Computed values

- CoReO4 (Cmmm): r2SCAN+U electrons per atom (filled shells, Co 3d) 7.1, band centre from the valence band top (filled shells, Co 3d) -3.13 eV, electrons per atom (filled shells, Re 5d) 4.1, band centre from the valence band top (filled shells, Re 5d) -5.19 eV, electrons per atom (filled shells, O 2p) 4.9, band centre from the valence band top (filled shells, O 2p) -4.27 eV
- LaFeC (Fmmm): r2SCAN+rVV10 electrons per atom (filled shells, La 5d) 2.2, band centre from the Fermi level (filled shells, La 5d) -2.27 eV, electrons per atom (filled shells, La 4f) 0.2, band centre from the Fermi level (filled shells, La 4f) -1.92 eV, electrons per atom (filled shells, Fe 3d) 6.7, band centre from the Fermi level (filled shells, Fe 3d) -2.62 eV
- monoclinic K6O3Cl (P21/m): r2SCAN+rVV10 volume 23 Å³ per atom
- rhombohedral Y2PdTe (R-3m): r2SCAN+rVV10 energy of formation -1.2 eV per atom